First-principles data

RbAgAl2Br8 [P-3] by r²SCAN+rVV10 shifted to the HSE06 gap -> n∞ 1.81, clamped-ion dielectric permittivity ε(∞) 3.27, refractive index n (λ = 589 nm) 1.84, Δn (long-wavelength limit) 0.005, optical birefringence at 589 nm 0.005, Abbe coefficient 34